Computed values

[r2SCAN+rVV10] SiH2 on Ru(0001) with one hcp-hollow O per four surface Ru atoms in a (2×2) arrangement, intact molecule, surface coverage 0.99 nm^-2 (remark: a bond of the surface opens): d_min(Si_ads-Ru_surf) = 2.40 Å, d_min(H_ads-Ru_surf) = 1.71 Å, d_min(Si_ads-O_surf) = 1.63 Å, largest Si-H bond length change upon adsorption = 0.226 Å